Calculated properties

gas-phase ion-pair formation e⁻ + Me2S2 → SMe⁺ (rearranged) + SMe⁻ + e⁻, parent molecule: dimethyl disulfide by PBE0-D3(BJ)//ωB97X-D3(BJ) (remark: not checked against measurements) → thermodynamic threshold (T = 0 K) 9.02 eV
amorphous In-Zn oxide (In:Zn = 1:5), Zn atom (bonded to 4 O at 1.93 to 2.09 Å), defect-free, quenched sample 6 by LAK on r²SCAN geometries (remark: such values missed their lab check; a learned potential made the glass) → ⁶⁷Zn NQCC (C_Q) -17.2 MHz
clean GaAs(110), surface Ga atom (bonded to 3 As, and to Cl and Zr of the adsorbate; 0.6 Å below the adsorbate-free surface's top heavy atom) beside intact adsorbed ZrCl4, coverage 0.74 per nm² by r²SCAN ΔSCF on r²SCAN+rVV10 geometries (remark: its lab check passed, but had no case like this) → Ga 2p3/2 binding energy shift relative to the substrate peak 0.29 eV, initial-state contribution to the Ga 2p3/2 core-level shift relative to the substrate peak 0.07 eV, Ga 2p3/2 core-level shift from the substrate line (final-state part only) 0.22 eV
Ti(CH3)Cp2 adsorbed on Si/Ti-terminated C54-TiSi2(131) (axes a < b < c) by RPBE//rev-vdW-DF2 (remark: the same calculation in rev-vdW-DF2 missed its lab check; an adsorbate's ring lies on the surface, and has nearly left its metal) → energy of formation from Ti(s), CH4(g) and H2(g) 11.82 eV
wurtzite GaN (space group P63mc), gallium-site rhenium, charge +2, 2 unpaired electrons, no free-carrier scattering, 1e20 defects/cm³, averaged over directions by r²SCAN + T-matrix and Boltzmann transport (remark: this method missed its lab check on dopants that give free carriers; leaves out scattering by the defect's spin or reorientation) → lattice thermal conductivity at 300 K with defect scattering from the mass difference only 114 W/(m K)
an As dangling bond (backed by two Ga and one Al) with added F near the interface of Al2O3 on As-terminated GaAs(001), 1.0 Å into the GaAs from interface 2, the lower As-terminated (001) face of GaAs against Al2O3 by HISS (remark: one site in one model; the site was built around H, so may be tight; a lower structure may be missing; the passivant doesn't stay bonded at the defect; includes a wider rearrangement of the stack; the defect moves or rebonds away from this site; not checked against measurements) → passivation energy ΔE_pass w.r.t. molecular F2 at EF − E_VBM = Eg/2 in GaAs (< 0 if exothermic) -3.62 eV, reaction energy of passivation by HF with 1/2 H2 released (negative if exothermic), EF at mid-gap of GaAs -0.58 eV
Mn on 1L 1T-PtSe2 (one adsorbed atom) by rev-vdW-DF2 (remark: the same calculation in r2SCAN+rVV10 missed its lab check on barriers; the adatom is metastable, as it's lower once it enters or rearranges the surface; it may sink or react before it hops) → activation energy for adatom hopping along the easiest direction 0.310 eV
(2×2)-O_fcc/Ir(111) at θ_O = 0.25, Si atom (bonded to 4 Br, and to O and Ir of the surface) of intact adsorbed SiBr4, coverage 0.98 per nm² by PBEsol ΔSCF on r²SCAN+rVV10 geometries (remark: not checked against measurements; at best metastable, as a reacted form is lower) → XPS chemical shift of Si 2p3/2 vs. Si bonded to 4 Br in SiBr4(g) (adsorbate-free surface work function added) -2.41 eV
symmetric Σ9 (221)[1-10] tilt boundary with Co-for-Ru substitution in RuAl (CsCl prototype), 1.25 solute atoms per nm² by LDA → magnetic moment of the Co impurity 0.94 μ_B
aqueous oxidation of the Si-H bond of Si-H on the dimer of a nine-atom cage cut from Si(100) and capped with H (a cluster model of silicon) by H2O2 with HF, 3 further explicit waters, etchant at 1 mol/L, its parts already together, one-step oxidation by ωB97M-V/SMD//B3LYP-D4 (remark: this method missed its lab check; the change with temperature is unreliable) → Gibbs free energy of activation ΔG‡ at 80 °C for the greatest climb from the reactants or any previously reached minimum 148.7 kJ/mol, log10(k_Eyring/s⁻¹) per bond at 80 °C with 1 mol/L pre-associated etchant -9.1
surface obtained by adding 8.4 Br atoms per nm² to bare Cu(110), recoil ejection of Br from the surface, kick along the outward normal to the Br atom, which has 2 Br-Cu bonds to the surface and is outermost, 0.72 nm² cell at 0 K by r²SCAN molecular dynamics (remark: this method missed its lab check on differences between elements' cohesive energies; may be off, as the trajectory didn't conserve energy well; the fragment may still share charge with the slab where its flight was stopped; from the kinematics of one elastic head-on hit from behind, so not a sputtering threshold) → minimum He projectile energy E_min for the threshold recoil 18.0 eV, minimum Ne projectile energy E_min for the threshold recoil 5.09 eV, minimum Ar projectile energy E_min for the threshold recoil 3.69 eV, minimum Kr projectile energy E_min for the threshold recoil 3.28 eV, minimum Xe projectile energy E_min for the threshold recoil 3.48 eV, electron energy Ee required to produce the threshold recoil in a head-on elastic collision 108 keV
C substituting for Si close to the interface of SiO2 with the polar 4H-SiC surfaces, 2.3 Å into the amorphous SiO2 from interface 2, the C face, (000-1), of 4H-SiC against SiO2, at a site bonded to 4 O by HSE (remark: one site in one model; involves a charge that breaks a bond of the interface's own) → net spin moment of the cell at charge -1 1 μ_B, distance from the C atom to its nearest bonded neighbor, O, in the -1 charge state 1.375 Å, IAO charge on the carbon atom (q = -1) 0.81 e, peak single-atom spin from Hirshfeld population analysis, on C, in the -1 charge state 0.58 μ_B
reaction H2O2* → 2 OH* on Rh(111) precovered with 2.5 Me-amd per nm², 1.57 nm² cell, Me-amd: N,N'-dimethylacetamidinate by r²SCAN+rVV10//rev-vdW-DF2 (remark: not checked against measurements; the slab's lower magnetic state isn't used) → reaction energy for separately adsorbed reactants and products -3.04 eV
antiferrodistortive SrTiO3, complex of strontium-site sodium and strontium-site sodium, charge -1, spin 1/2, about C1 symmetry, nucleus: Sr with 12 O at 2.63 to 2.92 Å, 2.92 Å from the atom with the most spin by PBEsol on HSE06 geometries (remark: this charge is never the stable one; some of the distortion may be the host's own; the isotropic part lacks core polarization) → isotropic ⁸⁷Sr hyperfine coupling constant 1.93 MHz, ⁸⁷Sr anisotropic hyperfine coupling b (A∥ = a + 2b) -0.06 MHz
In-Ga-Zn oxide (amorphous, 2:1:3 metal atomic ratio), O atom (bonded to 1 In and 2 Ga; 3.28 Å from the defect) at interstitial H (charge +1; as a hydroxyl; nearest metals Zn at 2.4 Å, Zn at 2.5 Å, Zn at 2.6 Å, Ga at 2.9 Å and Zn at 3.2 Å) by HSE06 on r²SCAN geometries (remark: such values missed their lab check; a learned potential made the glass; includes a lasting rearrangement of the glass) → nuclear quadrupole coupling constant C_Q of ¹⁷O 4.58 MHz
surface reaction CoH(PF3)4(ads) → Co(PF3)4(ads) + H(ads) on Co/Si-terminated CoSi(100) with 12.8 Si adatoms per nm², 1.56 nm² cell by rev-vdW-DF2 (remark: this method puts whole depositions too far uphill) → reaction energy for separately adsorbed reactants and products -0.97 eV